rSCAN gives NiAg$_{2}$ (Immm, no. 71) a density of states N(E) averaged over approximately E$_{F}$ ± 0.2 eV of 0.627 states/eV per atom and a mean carrier speed at the Fermi energy of 4.531 10⁵ m/s.
r²SCAN+D3(BJ)-ATM+SOC predicts that HfZrMo4 (F-43m) (at 10 GPa) has a density of states N(E) averaged over approximately E$_{F}$ ± 0.2 eV of 0.493 states/eV per atom.
SCAN gives Ti$_{2}$PN (P4/mmm, no. 123) (at p = 9 GPa) a density of states N(E) averaged over approximately E$_{F}$ ± 0.2 eV of 0.521 states/eV per atom and a mean carrier speed at the Fermi energy of 5.707 10⁵ m/s.
optB88-vdW predicts that B2 TiRh (Pm-3m) has a density of states N(E) averaged over approximately E$_{F}$ ± 0.2 eV of 1.479 states/eV per atom and a mean carrier speed at the Fermi energy of 3.360 10⁵ m/s.